compound & symmetry & case & functional & lowest optical phonon frequency at Γ (imaginary shown as negative) [cm⁻¹] \\
\hline
GeSi$_{7}$ & Pm & [010]–[100] shear strain: +4.5% & r2SCAN & 91.31 \\